Simulation summary

Q: What does vdW-DF3-opt2 give for the (101) surface plane of BaCaGa in P4/nmm (12.9-Å-thick slab)?
A: The work function is 2.6 eV.

Task: estimate the DFT (PBEsol) result for the (110) surface plane of CuMgPd2 in Fm-3m (8.6-Å-thick slab) (remark: doubtful).
Answer: work function 4.4 eV

Task: estimate the DFT-LDA result for the (110) surface plane of GeRu3Si2 in P4/mmm (4.2-Å-thick slab).
Answer: work function 5.0 eV

Q: What does HSE06 hybrid DFT give for the (110) surface of Hf2Au3Cu in P4mm (9.8 Å film)?
A: The work function is 4.5 eV.

Task: estimate the DFT (PBEsol) result for the (10-10) surface plane of GeHfNi in P6_3mc (14.0-Å-thick slab).
Answer: work function 4.9 eV

Q: What does TM give for the (001) surface of CoGa2Al6 in Immm (18.7 Å film)?
A: The work function is 4.4 eV.

Q: What does DFT (PBEsol) give for the (10-10) surface plane of La3Pt2RhSn3 in P-62m (19.7-Å-thick slab)?
A: The work function is 2.8 eV.

Task: estimate the r2SCAN meta-GGA result for the (010) surface of BaSn5Te6 in C2/m (6.8 Å film).
Answer: work function 4.7 eV

Task: estimate the DFT (PBEsol) result for the (100) surface plane of BCo2GeY in I4mm (7.4-Å-thick slab).
Answer: work function 3.9 eV

Task: estimate the r2SCAN meta-GGA result for the (110) surface plane of GaPtV in I4mm (3.9-Å-thick slab).
Answer: work function 4.7 eV

Q: What does DFT (PBEsol) give for a film, in (010) orientation, of CrRh2 (~14 Å slab cut parallel to {10-10} of the hexagonal parent structure, with Co occupying the outermost Rh sites) (remark: doubtful)?
A: The work function is 5.0 eV.

Q: What does r2SCAN meta-GGA give for the (101) surface plane of PtSi in I4/mcm (8.0-Å-thick slab)?
A: The work function is 4.7 eV.
In the lab, PtSi (Pnma) shows a work function of 4.97 eV.

Q: What does HSE06 hybrid DFT give for the (11-20) surface plane of HfNZr2 in R-3m (4.8-Å-thick slab)?
A: The work function is 3.2 eV.

Task: estimate the DFT (PBEsol) result for the (001) surface plane of CuS4Se4Zr4 in F-43m (15.6-Å-thick slab).
Answer: work function 4.7 eV

Task: estimate the DFT (PBEsol) result for the (11-20) surface plane of Al3CuPt in P3m1 (4.2-Å-thick slab).
Answer: work function 4.7 eV

Task: estimate the HSE06 hybrid DFT result for the (101) surface plane of Mg2PdSn2 in I4_1/amd (9.1-Å-thick slab).
Answer: work function 3.8 eV

Q: What does DFT (PBEsol) give for the (010) surface plane of oP10-B4Fe (5.3-Å-thick slab)?
A: The work function is 5.9 eV.

Task: estimate the DFT-LDA result for the (111) surface plane of Hf6In2S in Fm-3m (21.0-Å-thick slab).
Answer: work function 4.2 eV

Task: estimate the r2SCAN meta-GGA result for the (100) surface of La4CoTe2 in I4/mmm (9.7 Å film).
Answer: work function 2.6 eV

Task: estimate the DFT-LDA result for the (0001) surface plane of D019 AlLa3 (8.1-Å-thick slab).
Answer: work function 3.4 eV

Task: estimate the HSE06 hybrid DFT result for the (001) surface plane of SbTaTi in I4/mmm (14.3-Å-thick slab).
Answer: work function 3.6 eV

Task: estimate the vdW-DF3-opt1 result for the (11-20) surface of Pd3Ge4 in R-3m (9.8 Å film).
Answer: work function 4.8 eV

Task: estimate the HSE06 hybrid DFT result for a film, in (10-11) orientation, of Al (thickness ≈ 11 Å).
Answer: work function 4.1 eV

Task: estimate the DFT (PBEsol) result for the (100) surface plane of AgCu2Mg in I4/mmm (9.6-Å-thick slab) (remark: doubtful: the k-mesh, or the interpolation on it, may be too coarse).
Answer: work function 4.0 eV